DFT results

ωB97X-D3(BJ) run on gaseous ClNO2⁺, doublet, in loosely held pieces, cation of: nitryl chloride finished: Hirshfeld atomic charge of N = 0.50 e, Hirshfeld atomic charge of each O = 0.21 e, Hirshfeld atomic charge of Cl = 0.07 e, Hirshfeld spin density on N = 0.00, Hirshfeld spin population ρ_spin of each O = 0.00, Hirshfeld spin density on Cl = 1.00